Formula, Symmetry, System, Theory, Remark, Result, observed
Sc₂MgTi₄Ir₅, Immm, nonmagnetic calculation, r2SCAN, -, computed bandgap energy 0.0 eV, -
AgGaSeS, Cc, temperature: 300, PBEsol, -, "c-axis lattice thermal conductivity at 300 K (BTE, PBEsol) 1.00 W m⁻¹ K⁻¹", -
ZnNb₃S₆, P6₃22, -, r2SCAN, -, bulk modulus K 83 GPa, -
Ca₃In₂O₆, Pmc2₁, -, "r²SCAN, Reuss's bound at 300 K", -, Reuss bulk modulus KR at 300 K (r2SCAN) 117.6 GPa, -
Ti₃BiTe, P2₁/m, -, r2SCAN, -, highest magnetic moment on any atom 1.02 μ_B; magnetisation μ0M 0.00 T; Fermi-level spin polarization magnitude 0.00 %; FM stabilisation energy against the most favourable competing order -19 meV per magnetic atom, -
Mn₃CoSi₄, R3, -, OFR2, -, volumetric mass density 6.33 g/cm³; electronic DOS g(EF) 0.15 per eV per atom, -
TbTiO3F, C2/m, -, r2SCAN, -, volumetric mass density 5.55 g/cm³; decomposition energy (negative if stable) 48 meV per atom, -
Ti₃MnCo₄ (112̄0), R3̄m, -, r2SCAN, -, surface energy σ 2.5 J m-2, -
CaBi₂Te₄, R3̄m, temperature: 300, Boltzmann equation in the hybrid HSE06+D3, -, "average lattice thermal conductivity at 300 K from the Boltzmann transport equation (HSE06) 2.90 W m⁻¹ K⁻¹; HSE06-BTE phonon thermal conductivity at 300 K, minimised over all directions 1.73 W m⁻¹ K⁻¹; ratio of κL along the most conductive direction to that along the least conductive at 300 K (Boltzmann transport, HSE06) 2.02; HSE06-BTE average phonon linewidth normalized by frequency at 300 K 1.18 %", -
InAsF₆, R3̄, -, r²SCAN+rVV10, -, volume 14 Å3/atom, -
Mg2GeO4, Fd-3m, "temperature: 300, mass of: Mg, mass: 58.7", "Boltzmann equation in PET-OMat, on a structure that the potential relaxed and DFT didn't, with Mg's mass set to 58.7", -, "direction-averaged lattice thermal conductivity κ_lat at 300 K from the phonon BTE with a machine learning potential and one element's atomic mass altered 24.51 W m⁻¹ K⁻¹; lattice thermal conductivity along the most conductive direction at 300 K from the Boltzmann transport equation (machine-learned potential, atomic mass of one element changed) 24.51 W m⁻¹ K⁻¹; lowest directional κL at 300 K from the phonon Boltzmann transport equation using a machine-learning interatomic potential, with one element's mass modified 24.51 W m⁻¹ K⁻¹; κL,max/κL,min at 300 K with the mass of one element altered (MLIP, BTE) 1.00; directionally averaged lattice thermal conductivity of the isotopically pure crystal at 300 K from the Boltzmann transport equation using a machine-learned interatomic potential, with a modified mass for one element 25.59 W m⁻¹ K⁻¹; MLIP-BTE average phonon linewidth normalized by frequency at 300 K with mass substitution on one element 1.30 %", -
MnRh₃ (221), Pm3̄m, -, r2SCAN, -, surface energy σ 2.2 J m-2, -
2H-molybdenum diselenide, -, -, G₀W₀@r²SCAN (with r²SCAN's spin-orbit coupling added), -, computed lowest direct G₀W₀ quasiparticle gap including SOC 1.70 eV; computed energy of the minimum direct gap above Eg in G₀W₀ with SO coupling 0.36 eV, -
β-TaON, P21/c, -, r2SCAN, -, clamped-ion permittivity ε∞ computed with the r2SCAN functional 7.89, -
Ge (germanium), P4₃2₁2, (201) facet, r2SCAN, may be polar, surface energy σ 0.9 J m-2, Ge (Fd-3m): surface energy = 1.06 J/m² ({111} implied)
Pr₄Mg₅Ge₆ (001), Cmc2₁, -, r2SCAN, -, surface energy σ 1.1 J m-2, -